Simulation summary

1. an adlayer of NH2 on Si/Ti-terminated C54-TiSi2(131) (axes a < b < c), 1.11 nm² cell: rev-vdW-DF2 (remark: the surface itself rearranges; at best metastable in rev-vdW-DF2) WF at 14.5 per nm² 2.60 eV, q_Bader per adsorbate (average, 14.5 nm⁻²) -0.74 e
2. adsorbed layer of CH on Si-terminated CoSi2(111), 1.12 nm² of surface per periodic cell: rev-vdW-DF2 WF at 0.9 per nm² 4.89 eV, q_Bader per adsorbate (average, 0.9 nm⁻²) -1.43 e
3. Al(111) surface carrying 21.8 adsorbed fluorine atoms per nm², with no termination before adsorption, simulation cell with a 0.83 nm² cross-section parallel to the surface: rev-vdW-DF2//r2SCAN+rVV10 (remark: a rebuilt layer, which a real surface needn't reach; r2SCAN+rVV10 missed its lab check on level shifts) work function 4.50 eV, Φ(modified) − Φ(unmodified) 0.25 eV
4. one Ta atom on free-standing pristine monolayer 1H-TaS2, where it lands, in a periodic sheet of 48 atoms: rev-vdW-DF2 work function of the atom-bearing side 5.27 eV
5. SiF/Mo(110), 1.12 nm² of surface per periodic cell: rev-vdW-DF2 (remark: at best metastable in rev-vdW-DF2) WF at 14.3 per nm² 6.60 eV, q_Bader per adsorbate (average, 14.3 nm⁻²) -0.10 e
6. bare Cu(111), inhibitor layer of butanethiol (bound by BuSH → C4H9S* + ½ H2), 1.48 nm² cell, 0.7 molecules per nm²: r2SCAN+rVV10 work function 4.30 eV
7. Ir (space group Fm-3m, No. 225), freestanding 0.68 nm (110) film, thickness: 5 atomic layers, adsorbate: F (ordered, top side only), coverage: 9.5 atoms/nm²: DFT-r2SCAN (remark: this method missed its lab check on elements' work functions; magnetic here, unlike the bulk, perhaps spuriously) work function Φ averaged over both faces 6.27 eV
8. CN/Ru(10-15), 1.35 nm² of surface per periodic cell: rev-vdW-DF2 WF at 0.7 per nm² 4.96 eV, q_Bader per adsorbate (average, 0.7 nm⁻²) -0.95 e, WF at 3.0 per nm² 5.26 eV, q_Bader per adsorbate (average, 3.0 nm⁻²) -0.95 e, WF at 5.9 per nm² 5.55 eV, q_Bader per adsorbate (average, 5.9 nm⁻²) -0.86 e
9. an adlayer of CH3C on Rh(211), 1.07 nm² cell: rev-vdW-DF2 (remark: a forced packing, past saturation) WF at 12.2 per nm² 2.89 eV, q_Bader per adsorbate (average, 12.2 nm⁻²) -0.25 e
10. RhAl (space group Pm-3m, No. 221), freestanding 1.83-nm-diameter nanowire oriented along the [110] direction, 84 atoms per unit cell, composition Al42Rh42: RPBE on rescaled r2SCAN geometries (remark: this method missed its lab check on elements' work functions) work function 4.07 eV
11. CH3CH(CH3)O adsorbed on N/Ti-terminated TiN(100), 1.07 nm² of surface per periodic cell: rev-vdW-DF2 (remark: the surface itself rearranges; at best metastable in rev-vdW-DF2; a forced packing, past saturation) WF at 8.4 per nm² 2.88 eV, q_Bader per adsorbate (average, 8.4 nm⁻²) -0.54 e
12. one Na adatom on free-standing graphene with a ring vacancy, i.e. six atoms of one hexagon missing, adsorption site, 66-atom periodic sheet: r2SCAN+rVV10 work function of the atom-bearing side 4.30 eV
13. an adlayer of CN on Si-terminated tetragonal WSi2(112), 1.24 nm² cell: rev-vdW-DF2 (remark: the surface itself rearranges) WF at 4.8 per nm² 6.82 eV, q_Bader per adsorbate (average, 4.8 nm⁻²) -0.98 e, WF at 9.6 per nm² 7.44 eV, q_Bader per adsorbate (average, 9.6 nm⁻²) -1.28 e
14. Al-terminated NiAl(100) with additional Al adatoms on top, 1.0 nm² of surface per periodic cell: rev-vdW-DF2 WF at 1.0 per nm² 4.27 eV, q_Bader per adsorbate (average, 1.0 nm⁻²) -0.06 e, WF at 4.0 per nm² 4.29 eV, q_Bader per adsorbate (average, 4.0 nm⁻²) -0.09 e, WF at 6.0 per nm² 4.35 eV, q_Bader per adsorbate (average, 6.0 nm⁻²) -0.05 e
15. CH3O/Pt(111), 1.29 nm² of surface per periodic cell: rev-vdW-DF2 WF at 0.8 per nm² 5.39 eV, q_Bader per adsorbate (average, 0.8 nm⁻²) -0.34 e, WF at 3.1 per nm² 5.05 eV, q_Bader per adsorbate (average, 3.1 nm⁻²) -0.33 e, WF at 4.7 per nm² 4.70 eV, q_Bader per adsorbate (average, 4.7 nm⁻²) -0.35 e
16. chlorine adatom layer on the CoSi(100) surface exposing both cobalt and silicon, 1.17 nm² of surface per periodic cell: rev-vdW-DF2 WF at 0.9 per nm² 4.94 eV, q_Bader per adsorbate (average, 0.9 nm⁻²) -0.65 e, WF at 3.4 per nm² 5.38 eV, q_Bader per adsorbate (average, 3.4 nm⁻²) -0.63 e, WF at 5.1 per nm² 5.61 eV, q_Bader per adsorbate (average, 5.1 nm⁻²) -0.62 e